{"compound": "isolated slab of 4 cation layers cleaved from bulk rutile TiO2 (P42/mnm) along the (110) plane", "system": "2×1 cell, with 4 HF taken up on each face per 38 Å² cell", "method": "r²SCAN+rVV10", "remark": "not checked against measurements", "surface stress component parallel to the 5.90 Å lattice vector (positive = tensile) [N/m]": -0.16, "surface stress τ transverse to the 5.90 Å unit-cell edge (τ > 0 tensile) [N/m]": 1.13, "absolute value of the shear surface stress τ_xy with x parallel to the 5.90 Å lattice vector [N/m]": 0.01}